transition-state theory on r2SCAN+rVV10 predicts that the reaction [C8H11O2Si]* + HfCp(NMe2)3 → NMe2* + [C8H11O2Si]Hf(C5H5)(NMe2)2* (HfCp(NMe2)3 = (cyclopentadienyl)tris(dimethylamido)hafnium) at a full inhibitor layer of trimethoxy(phenyl)silane (bound by SiPh(OMe)3 + H* → SiC8H11O2* + CH4O; 2.5 per nm²) on non-crystalline HfO2 with 6.7 surface OH groups per square nanometer (A = 1.19 nm², P = 10 Pa) (remark: not checked against measurements; from a constrained structure, not a true saddle; one patch of a glass that a learned potential made; with estimated vibrations) has an activation energy for reaction out of the adsorbed state from the Arrhenius equation at 250 °C of 3.92 eV, a log10 A (s⁻¹), reaction from the adsorbed state, 250 °C of 8.1, a log10 of the first-order rate constant for reaction of the adsorbed species, in s⁻¹, at 250 °C of -29.7 and a log10 of the reaction probability per impingement at T = 250 °C of -42.3.